(101) surface of α-cristobalite SiO₂ with 4.9 Q³ silanols/nm², band of the symmetric N-H stretch of NH2 bonded to Hf (one mode per cell) at the reacting site after the step O-HfCl3* + NH3 → O-HfCl2(NH2)* + HCl (earlier: HfCl4 binds at O-H and loses Cl as HCl), supercell cross-section 1.6 nm² by GGA-PBEsol (remark: such values missed their lab check in r2SCAN+rVV10; the product may have lower forms) → band position (harmonic approximation) 3390 cm⁻¹
a-Ta₂O₅ with a surface OH coverage of 4.7 per nm², MoCl5 adsorbed on a full inhibitor layer of (dimethylamino)trimethylsilane (bound by SiMe3(NMe2) + H* → SiC3H9* + C2H7N; 3.9 per nm²), less one molecule per cell,, 1.27 nm² surface unit cell, gas-phase pressure of 10 Pa by transition-state theory on optB88-vdW//r2SCAN+rVV10 (remark: not checked against measurements; one patch of a glass that a learned potential made; the slab has a lower form; with estimated vibrations) → log10 of the equilibrium fractional coverage by the intact molecule at 400 °C, ignoring reactions -8.5
C-type Y₂O₃, missing Y atom, charge +1, spin 1, on the Y site with 6 O at a mean 2.28 Å, about C1 symmetry, nucleus: O with 3 Y at 2.28 to 2.40 Å, with the most spin by HSE (remark: the state is in doubt) → isotropic ¹⁷O hyperfine constant A_iso -20.7 MHz, anisotropic ¹⁷O hyperfine coupling constant b (A∥ = a + 2b) -63.6 MHz, CQ(¹⁷O) -16.4 MHz, ηQ 0.01, integrated spin magnetization in the atom's Voronoi volume 0.900 electrons, s-orbital spin population in the atom's PAW sphere 0.012 electrons
otherwise H-covered Si(001)-2×1, with its top two layers of Ge, reaction B2H6(g) → BH3* + BH3(g) (dissociative adsorption) at the two atoms of one dimer (bare Ge and bare Ge), 2.36 nm² cell by r2SCAN+rVV10 (remark: the saddle covers only part of the step) → ZPE correction to the activation barrier, relative to the adsorbed state -0.08 eV, difference in zero-point energy between the transition state and the separated reactants -0.06 eV
amorphous oxide with a metal composition of In:Ga:Zn = 4:2:3, H atom (neighbours Zn at 1.70 Å (which has 3 O), In at 1.98 Å (5 O), In at 2.28 Å (3 O); nearest O at 2.34 and 2.53 Å) at an O vacancy holding one H (charge -1; as H on metal; the missing O was bonded to 2 In and 1 Zn; nearest metals In at 1.7 Å, In at 2.1 Å, Zn at 2.1 Å, In at 3.4 Å and In at 3.5 Å) by r²SCAN (remark: such values missed their lab check, which had only other elements; a learned potential made the glass; metals trap two of the electrons, and in HSE06 such forms are almost never as stable as charge +1) → C_Q (e²qQ/h) of ²H 0.046 MHz, asymmetry parameter η of the electric field gradient tensor 0.74
gas-phase reaction Al(CH3CH(CH3)O)(CH3)2 + Si(OH)2(OSiH3)2 → Al(OSi(OH)(OSiH3)2)(CH3)2 + CH3CH(CH3)OH, second reactant: a molecular model of a geminal silanol; surface modeled: silica by ωB97M-V//ωB97X-D3(BJ) (remark: not checked against measurements; no saddle was found, and the real rate may be far lower; the pair has a much lower bound form, so the molecule may stay on the site instead) → log₁₀ of an upper limit to the reaction efficiency per collision at 400 °C in the high-pressure limit -0.1
pristine AlN (101̄0) facet, C atom (bonded to H, 2 C and Ru; one of 5 alike) of intact adsorbed RuCp2, surface coverage 1.08 nm⁻² by r2SCAN on r2SCAN+rVV10 geometries (remark: partly dissociated, with a bond stretched by over 18%) → ground-state q_Bader(C) -0.05 e, net Bader charge of the core-ionized carbon atom, core-hole charge included -1.18 e, core-hole-induced increase in the adsorbate's Bader electron count (overestimates CT) 0.33, peak-to-peak variation of the initial-state carbon 1s shift among like atoms 0.23 eV
unsupported 5-cation-layer ZrO₂ (111) slab cleaved from the monoclinic P21/c phase, per face and per 49 Å² cell: 2 O exchanged, each for 2 F by LDA on r2SCAN+rVV10 geometries (remark: not checked against measurements) → surface energy σ (mean of both faces, relative to the crystal and free HF and H2O at 0 K) 0.08 J/m^2, ΔE vs. bulk m-phase (P21/c) and free HF and H₂O at 0 K 25.5 meV per cation, reaction energy relative to the bare film per O replaced by 2 F, consuming HF and releasing H₂O (negative if favorable) -2.215 eV, unsigned vacuum potential jump ΔV_vac between opposite faces 0.00 eV